When CePdBi (space group F-43m) is calculated with r²SCAN+rVV10, the bulk modulus K is 81 GPa. When Ag2CdI4 (space group I-42m) is calculated with r²SCAN+rVV10, the bulk modulus K is 18 GPa. When Ba4RhCu2Zn (space group P-6m2) is calculated with r²SCAN+rVV10, the bulk modulus K is 19 GPa. When Ti3Se2 (space group I4/mmm) is calculated with r²SCAN+rVV10, the bulk modulus K is 62 GPa. When Ru2VIn (space group P4/mmm) is calculated with r2SCAN meta-GGA, the bulk modulus K is 217 GPa. We ran r2SCAN meta-GGA on CeIrGe3 (space group I4mm) and found that its bulk modulus K is 111 GPa. We ran r2SCAN meta-GGA on FeRh5Ga2 (space group I4/mmm) and found that its bulk modulus K is 225 GPa. We ran r2SCAN meta-GGA on Sc3Pt2Ga (space group P4/mmm) and found that its bulk modulus K is 121 GPa.